Simulation summary

Crystal; Symmetry; System; Functional; Remark; Ionization potential (IP) [eV]; measured
Hf₃S₄Se₂; Cm; ultrathin sheet, 1L; vdW-DF-cx; doubtful; 5.97; -
SC16 aluminium arsenide; -; (001)-oriented surface, film 7.0 angstroms in thickness; HSE06@PBE; -; 5.99; AlAs (F-43m): ionisation energy 6 eV
hafnium dioxide; Pbca; (001)-oriented surface, film 5.1 angstroms in thickness; PBE; -; 7.27; -
SnO2; P63mc; sheet, 5 layers; rev-vdW-DF2; doubtful; 8.50; SnO2 (P42/mnm): ionisation energy 8.6 eV